Computed values

trigonal Y2PCl2 (P-3m1, #164); r²SCAN+rVV10; λ at the reflectance dip 650 nm; minimum reflectance of the dip 10 %
Y3RhB7 (Cmcm); DFT-r2SCAN; λ at the reflectance dip 410 nm; minimum reflectance of the dip 38 %
Sr2NiAgSn4 (Amm2); DFT-r2SCAN; λ at the reflectance dip 650 nm; minimum reflectance of the dip 43 %
tetragonal Zn7CuY2 (P-4m2, #115); DFT-r2SCAN; λ at the reflectance dip 430 nm; minimum reflectance of the dip 37 %
cubic SnTi3B (Pm-3m, #221); DFT-r2SCAN; λ at the reflectance dip 560 nm; minimum reflectance of the dip 44 %
Ba2Mg4GaSi3 (P-4m2); DFT-r2SCAN; λ at the reflectance dip 630 nm; minimum reflectance of the dip 37 %
cubic SnRhNiHf (F-43m, #216); DFT-r2SCAN; λ at the reflectance dip 710 nm; minimum reflectance of the dip 39 %
IrPdAl2 (P4/mmm); DFT-r2SCAN; λ at the reflectance dip 440 nm; minimum reflectance of the dip 36 %